DFT results

Within r²SCAN, Sn4AuCuZrHf (Pmm2) is found to have a ρ of 10.11 g/cc, a mean nearest-neighbour distance of 2.863 Å, a unit cell dimension a of 4.168 Å, a cell parameter along the b axis of 4.169 Å, a length of lattice vector c of 9.504 Å and an average nearest-neighbor distance at the 12-coordinate Au site of 2.968 Å. Within r²SCAN, TaCo2Al5 (I4/mmm) is found to have a ρ of 6.675 g/cc, a mean nearest-neighbour distance of 2.475 Å, a unit cell dimension a of 3.893 Å, a length of lattice vector c of 14.24 Å and an average nearest-neighbor distance at the 12-coordinate Co site of 2.543 Å. CdZn2Se3 (Cmc21) was studied in HSE, where its ρ equals 5.324 g/cc, its mean nearest-neighbour distance equals 2.501 Å, its unit cell dimension a equals 12.39 Å, its cell parameter along the b axis equals 7.159 Å, its length of lattice vector c equals 6.751 Å and its average nearest-neighbor distance at the 4-coordinate Se site equals 2.534 Å. WRu3IrSi5 (P4mm) was studied in r²SCAN, where its ρ equals 10.59 g/cc, its mean nearest-neighbour distance equals 2.520 Å, its unit cell dimension a equals 2.944 Å, its length of lattice vector c equals 14.82 Å and its average nearest-neighbor distance at the 14-coordinate Ir site equals 2.738 Å. LiGe2P3 (Imm2) was studied in r²SCAN, where its ρ equals 3.329 g/cc, its mean nearest-neighbour distance equals 2.315 Å, its unit cell dimension a equals 3.777 Å, its cell parameter along the b axis equals 11.53 Å, its length of lattice vector c equals 5.616 Å and its average nearest-neighbor distance at the 4-coordinate Li site equals 2.423 Å. Within GGA-PBEsol, ZnSc2LuN (P4/mmm) is found to have a ρ of 6.558 g/cc, a mean nearest-neighbour distance of 2.385 Å, a unit cell dimension a of 4.367 Å, a length of lattice vector c of 4.571 Å and an average nearest-neighbor distance at the 2-coordinate Lu site of 2.286 Å. Al2NiRh2Ru3 (P4/mmm) was studied in GGA-PBEsol, where its ρ equals 9.949 g/cc, its mean nearest-neighbour distance equals 2.579 Å, its unit cell dimension a equals 2.719 Å, its length of lattice vector c equals 14.03 Å and its average nearest-neighbor distance at the 12-coordinate Rh site equals 2.686 Å. MoNb2C (Cmcm) was studied in r²SCAN, where its ρ equals 8.647 g/cc, its mean nearest-neighbour distance equals 2.293 Å, its unit cell dimension a equals 3.072 Å, its cell parameter along the b axis equals 10.15 Å, its length of lattice vector c equals 7.235 Å and its average nearest-neighbor distance at the 2-coordinate Nb site equals 2.377 Å. Within GGA-PBEsol, Co3Ru (P-6m2) is found to have a ρ of 10.31 g/cc, a mean nearest-neighbour distance of 2.447 Å, a unit cell dimension a of 2.551 Å, a length of lattice vector c of 7.941 Å and an average nearest-neighbor distance at the 12-coordinate Ru site of 2.537 Å. ZnTiH6 (Fm-3m) was studied in GGA-PBEsol, where its ρ equals 2.216 g/cc, its mean nearest-neighbour distance equals 1.747 Å, its unit cell dimension a equals 7.098 Å and its average nearest-neighbor distance at the 2-coordinate H site equals 1.774 Å. Lu8AsPS4 (Amm2) was studied in r²SCAN, where its ρ equals 9.122 g/cc, its mean nearest-neighbour distance equals 2.631 Å, its unit cell dimension a equals 12.87 Å, its cell parameter along the b axis equals 3.759 Å, its length of lattice vector c equals 12.29 Å and its average distance from the Lu site to the atoms in its nearest-neighbour shell equals 2.735 Å. Ti4CrS4 (I4/m) was studied in r²SCAN, where its ρ equals 4.364 g/cc, its mean nearest-neighbour distance equals 2.463 Å, its unit cell dimension a equals 9.179 Å, its length of lattice vector c equals 3.357 Å and its average nearest-neighbor distance at the 7-coordinate Ti site equals 2.526 Å.